Simulation summary

Within PBEsol, V_Zn⁰ in LaCu₂Zn₂ in I4/mmm, no. 139 (25-atom cell) is found to have a DOS within ~0.4 eV of E_F of 0.603 states/eV per atom.
Cu₅Si in Cm, no. 8 was studied in r2SCAN+D3(BJ), where its DOS within ~0.4 eV of E_F equals 0.284 states/eV per atom.